DFT results

Within LDA, Se (Pbam) (remark: doubtful: it includes the strain energy of another functional's geometry) is found to have a ΔE (vs. P3121 phase) of 74.34 meV atom⁻¹.